Simulation summary

the aqueous cleavage of the Ti-N bond of TiF3-NHTi(OH)3 (a cluster model of the oxidised surface of a nitride of Ti) by F⁻, 3 further explicit waters, etchant at 1 mol/L, a path on which the metal first binds the new group by r²SCAN-D4/SMD//B3LYP-D4 (remark: this method missed its lab check; the metal has fewer neighbors than in many solids, so may react far more easily than its film; the metal may hold too few waters; ωB97M-V's barriers on metals are below measured ones; forms with a further bridge, which can be much lower, were left out) -> Gibbs energy barrier at 25 °C (largest rise from the reactants or any minimum reached first) 23.8 kJ/mol, log10 of the Eyring rate per bond in s⁻¹ (25 °C, 1 mol/L of etchant) 8.6
hydrolytic cleavage of the aluminum–phosphorus bond of the AlP model compound Al(OH)₂(H₂O)-PH₂ by H2O in an aqueous medium, 3 further explicit waters, in pure water, hydrolysis by ωB97M-V/SMD//B3LYP-D4 (remark: this method missed its lab check; the metal has fewer neighbors than in many solids, so may react far more easily than its film; the metal may hold too few waters; ωB97M-V's barriers on metals are below measured ones) -> Gibbs energy barrier at 25 °C (largest rise from the reactants or any minimum reached first) 47.4 kJ/mol, log10 of the Eyring rate per bond in s⁻¹ (25 °C, in pure water) 4.5
hydrolytic cleavage of the silicon–germanium bond of the SiGe model compound Si(OH)₃-Ge(SiH₃)₃ by H2O in an aqueous medium, 3 further explicit waters, in pure water, associative path by PBE0-D3(BJ)/SMD//B3LYP-D4 (remark: this method missed its lab check; ωB97M-V's barriers for Ge and SiGe are far above those from measured etch rates) -> Gibbs energy barrier at 25 °C (largest rise from the reactants or any minimum reached first) 60.6 kJ/mol, log10 of the Eyring rate per bond in s⁻¹ (25 °C, in pure water) 2.2
Si-Cl hydrolysis of Si(SiH₃)₃-Cl by H2O (halogen-etched Si cluster model, aqueous), 4 further explicit waters, in pure water, associative path by PBE0-D3(BJ)/SMD//B3LYP-D4 (remark: this method missed its lab check) -> Gibbs energy barrier at 25 °C (largest rise from the reactants or any minimum reached first) 33.7 kJ/mol, log10 of the Eyring rate per bond in s⁻¹ (25 °C, in pure water) 6.9